Computed values

Task: estimate the DFT (r2SCAN) result for Ga8 Pb1 [#139].
Answer: density 7.128 g/cc, mean nearest-neighbour (NN) spacing 2.834 angstrom and ⟨d⟩ from the Ga site to its 12 NNs 3.028 angstrom

Q: What does HSE06+D3 give for CTe2 [R-3m]?
A: The density is 3.679 g/cc, the mean nearest-neighbour (NN) spacing is 1.891 angstrom, the length of lattice vector a is 7.284 angstrom, the c-axis lattice parameter is 7.874 angstrom and the average distance from the Te site to the atoms in its nearest-neighbour shell is 1.891 angstrom.

Q: What does DFT (r2SCAN) give for ordered Sr0.25Ba0.75TiO3 [#38]?
A: The density is 5.773 g/cc, the mean nearest-neighbour (NN) spacing is 2.092 angstrom, the length of lattice vector a is 7.928 angstrom, the b lattice parameter is 7.932 angstrom, the c-axis lattice parameter is 8.078 angstrom and the average distance from the Ba site to the atoms in its nearest-neighbour shell is 2.795 angstrom.

Q: What does DFT-PBEsol give for MgLa2FeSe6 [R-3]?
A: The density is 6.143 g/cc, the mean nearest-neighbour (NN) spacing is 2.540 angstrom, the length of lattice vector a is 7.265 angstrom, the c-axis lattice parameter is 14.76 angstrom and the ⟨d⟩ from the Se site to its 2 NNs is 2.524 angstrom.

Task: estimate the DFT (r2SCAN) result for Y6P3As2Bi [C2/m].
Answer: density 5.489 g/cc, mean nearest-neighbour (NN) spacing 2.851 angstrom, length of lattice vector a 18.00 angstrom, b lattice parameter 4.109 angstrom, c-axis lattice parameter 8.286 angstrom and lattice angle β of the conventional cell 103.4 degrees

Q: What does r²SCAN+D3(BJ) give for Mo2 S3 Se3 Sn1 [#156]?
A: The density is 5.737 g/cc, the mean nearest-neighbour (NN) spacing is 2.512 angstrom, the length of lattice vector a is 3.375 angstrom, the c-axis lattice parameter is 18.89 angstrom and the ⟨d⟩ from the Sn site to its 6 NNs is 2.597 angstrom.

Q: What does DFT-PBEsol give for ZrTa2Fe3 [P4/mmm] (spins alternating (100) planes)?
A: The density is 11.89 g/cc and the mean nearest-neighbour (NN) spacing is 2.620 angstrom.

Task: estimate the DFT (r2SCAN) result for Cu3 Ge4 O12 Sr1 [#204] ((001)-plane biaxial strain: +1%).
Answer: density 6.480 g/cc, mean nearest-neighbour (NN) spacing 1.963 angstrom, distance from strontium to the closest atom in its first coordination shell 2.592 angstrom, d_max from Sr to its first coordination shell 2.614 angstrom and strain perpendicular to the (001) plane -0.616 %

Task: estimate the DFT (r2SCAN) result for Cd2 Ge1 Sn1 Sr3 [#44].
Answer: density 5.018 g/cc, mean nearest-neighbour (NN) spacing 3.037 angstrom, length of lattice vector a 4.669 angstrom, b lattice parameter 4.843 angstrom, c-axis lattice parameter 19.87 angstrom and ⟨d⟩ from the Cd site to its 3 NNs 2.756 angstrom

Q: What does DFT-PBEsol give for ordered K1.75Li1.25SbO4 [#3]?
A: The density is 3.807 g/cc, the mean nearest-neighbour (NN) spacing is 2.115 angstrom, the length of lattice vector a is 7.379 angstrom, the b lattice parameter is 6.806 angstrom, the c-axis lattice parameter is 9.135 angstrom and the lattice angle β of the conventional cell is 91.43 degrees.

Q: What does DFT (r2SCAN) give for Cu1 La2 Li5 Y4 [#139]?
A: The density is 3.902 g/cc, the mean nearest-neighbour (NN) spacing is 3.194 angstrom, the length of lattice vector a is 5.152 angstrom, the c-axis lattice parameter is 23.46 angstrom and the ⟨d⟩ from the Cu site to its 8 NNs is 3.099 angstrom.

Q: What does DFT (r2SCAN) give for Br6 Ga1 Pd1 [#2]?
A: The density is 5.175 g/cc, the mean nearest-neighbour (NN) spacing is 2.486 angstrom, the length of lattice vector a is 6.379 angstrom, the b lattice parameter is 6.403 angstrom, the c-axis lattice parameter is 6.835 angstrom and the average distance from the Br site to the atoms in its nearest-neighbour shell is 2.541 angstrom.

Task: estimate the DFT (r2SCAN) result for Cu1 In1 Sb1 Te4 [#74].
Answer: density 6.267 g/cc, mean nearest-neighbour (NN) spacing 2.696 angstrom, length of lattice vector a 8.331 angstrom, b lattice parameter 8.466 angstrom, c-axis lattice parameter 12.18 angstrom and average distance from the Te site to the atoms in its nearest-neighbour shell 2.584 angstrom

Q: What does DFT-PBEsol give for Co2Pd3 [C2/m]?
A: The density is 11.06 g/cc, the mean nearest-neighbour (NN) spacing is 2.590 angstrom, the length of lattice vector a is 8.395 angstrom, the b lattice parameter is 3.717 angstrom, the c-axis lattice parameter is 5.927 angstrom and the lattice angle β of the conventional cell is 134.8 degrees.

Task: estimate the DFT (r2SCAN) result for Ag1 Li3 Lu4 Se8 [#164].
Answer: density 6.702 g/cc, mean nearest-neighbour (NN) spacing 2.813 angstrom, length of lattice vector a 7.916 angstrom, c-axis lattice parameter 6.668 angstrom and ⟨d⟩ from the Se site to its 6 NNs 2.829 angstrom

Task: estimate the DFT-PBEsol result for ordered GeS0.1Se0.1Te0.8 [#12].
Answer: density 6.278 g/cc, mean nearest-neighbour (NN) spacing 2.839 angstrom, length of lattice vector a 29.29 angstrom, b lattice parameter 4.117 angstrom, c-axis lattice parameter 8.233 angstrom and lattice angle β of the conventional cell 98.08 degrees